Co<sub>3</sub>Pt<sub>5</sub> [#123] was studied in r2SCAN, where its elastic constant C<sub>11</sub> equals 462 GPa, its elastic constant C<sub>12</sub> equals 105 GPa, its elastic constant C<sub>13</sub> equals 174 GPa, its elastic constant C<sub>33</sub> equals 325 GPa, its elastic constant C<sub>44</sub> equals 105 GPa and its elastic constant C<sub>66</sub> equals 53.4 GPa.